bixbyite In2O3 (space group Ia-3, #206), substitutional lanthanum on the indium site, In site with C2 symmetry, charge state +2, free-carrier scattering neglected, defect concentration 1 × 10²⁰ cm⁻³, at 300 K, within the RTA by PBEsol (partly with r2SCAN force constants) + T-matrix and Boltzmann transport (remark: the same calculation in r2SCAN missed its lab check on dopants that give free carriers; the defect's scattering is probably a little low; rough, as an atom is too loosely held to be harmonic) => frequency below which phonons carry 50% of the heat 1.5 THz, phonon mean free path at 50% cumulative thermal conductivity 66 nm
rhombohedral GaInZnO4 (space group R3m, #160), substitutional manganese on the zinc site, ordered structure, charge state +1, 4 unpaired electrons, phonon-carrier scattering neglected, defect concentration 1×10²⁰ cm⁻³, T = 300 K, RTA by PBEsol (partly with r2SCAN force constants) + T-matrix and Boltzmann transport (remark: the same calculation in r2SCAN missed its lab check on dopants that give free carriers; the defect's scattering is probably a little low; leaves out scattering by the defect's spin or reorientation; the real, disordered material conducts heat much less well) => frequency below which phonons carry 50% of the heat 1.6 THz, phonon mean free path at 50% cumulative thermal conductivity 200 nm
beta-Ga2O3, substitutional rhodium on the gallium site, Ga(oct) site, charge state 0, [defect] = 1 × 10²⁰ cm⁻³, 300 K, Boltzmann transport in the RTA by PBEsol (partly with r2SCAN force constants) + T-matrix and Boltzmann transport (remark: the same calculation in r2SCAN missed its lab check) => frequency below which phonons carry 50% of the heat 2.2 THz, phonon mean free path at 50% cumulative thermal conductivity 74 nm
GaN, substitutional tungsten on the gallium site, defect charge +1, spin moment 2 μB, concentration 1·10²⁰ cm⁻³, RTA solution at T = 300 K, neglecting scattering by free electrons and holes by r2SCAN + T-matrix and Boltzmann transport (remark: this method missed its lab check on dopants that give free carriers; the defect's scattering is probably a little low; leaves out scattering by the defect's spin or reorientation) => frequency below which phonons carry 50% of the heat 2.2 THz, phonon mean free path at 50% cumulative thermal conductivity 160 nm
MgO (space group Fm-3m), Pd on Mg's site, charge +2, no free-carrier scattering, 1e20 defects/cm³, 300 K, relaxation-time approximation by HSE06 (partly with r2SCAN force constants) + T-matrix and Boltzmann transport (remark: the same calculation in r2SCAN missed its lab check on dopants that give free carriers; the defect's scattering is probably a little low) => frequency below which phonons carry 50% of the heat 5.9 THz, phonon mean free path at 50% cumulative thermal conductivity 28 nm
AlSb, substitutional hafnium on the aluminum site, defects of charge +1 at 1×10²⁰ cm⁻³, 300 K, single-mode relaxation time approximation, no scattering by free electrons or holes by r2SCAN + T-matrix and Boltzmann transport (remark: this method missed its lab check on dopants that give free carriers; the defect's scattering is probably a little low) => frequency below which phonons carry 50% of the heat 1.7 THz, phonon mean free path at 50% cumulative thermal conductivity 140 nm